{"compound": "monoclinic MnCoAs2P2", "space_group": "P2/m, monoclinic", "system": "1 + 1 superlattice", "method": "DFT-LDA", "remark": "doubtful: it includes the strain energy of another functional's geometry", "ΔH_f [eV atom⁻¹]": -0.41}
{"compound": "orthorhombic TiRuPtCu", "space_group": "Pmmm, orthorhombic", "method": "SevenNet-l3i5 (machine-learned potential)", "remark": "doubtful: it relaxed to a cell whose proportions differ from the given one's by over 8%", "ΔH_f [eV atom⁻¹]": -0.49}